Q: What does r²SCAN + SOC give for B1 Ba3 P1 S7 (space group Pnma)?
A: The E_g (r2SCAN+SOC) is 2.57 eV.

Task: estimate the r²SCAN + SOC result for Bi3 O2 S3 (space group I4/mmm).
Answer: E_g (r2SCAN+SOC) 0.10 eV

Task: estimate the r²SCAN + SOC result for BaLa2(Te3O8)(TeO3)2 (space group C2/c).
Answer: E_g (r2SCAN+SOC) 3.68 eV

Q: What does r²SCAN + SOC give for K3SnF7 (space group Cm)?
A: The E_g (r2SCAN+SOC) is 5.19 eV.

Task: estimate the r²SCAN + SOC result for Ag1 H1 I2 (space group Pccm).
Answer: E_g (r2SCAN+SOC) 2.79 eV

Q: What does r²SCAN + SOC give for KLiPbCl6 (potassium lithium lead chloride) (space group P312)?
A: The E_g (r2SCAN+SOC) is 2.05 eV.

Q: What does r²SCAN + SOC give for KTlSr2Cl6 (potassium thallium strontium chloride) (space group R3)?
A: The E_g (r2SCAN+SOC) is 4.60 eV.

Q: What does r²SCAN + SOC give for C4H11NO2 (space group P21/c)?
A: The E_g (r2SCAN+SOC) is 5.83 eV.

Q: What does r²SCAN + SOC give for C20H10Br2N2 (space group C2/c)?
A: The E_g (r2SCAN+SOC) is 1.76 eV.

Task: estimate the r²SCAN + SOC result for GaP (gallium phosphide) (space group P4_2/mnm).
Answer: E_g (r2SCAN+SOC) 1.40 eV
In experiments on GaP (F-43m), the band gap is 2.2 eV (p-type).

Q: What does r²SCAN + SOC give for BiMg2GaO6 (bismuth magnesium gallium oxide) (space group R3)?
A: The E_g (r2SCAN+SOC) is 1.85 eV.

Task: estimate the r²SCAN + SOC result for Ba2Zr3O8 (barium zirconium oxide) (space group C2/m).
Answer: E_g (r2SCAN+SOC) 4.40 eV

Q: What does r²SCAN + SOC give for LiCuHfSe3 (lithium copper hafnium selenide) (space group P2_1/m)?
A: The E_g (r2SCAN+SOC) is 0.47 eV.

Q: What does r²SCAN + SOC give for C6H12N2O4 (space group P21)?
A: The E_g (r2SCAN+SOC) is 5.06 eV.